First-principles data

Cu2AlGaS2Se2 [C2] by WC → energy of mixing from CuAlSSe and CuGaSSe in the I212121 structure 1.517 meV/atom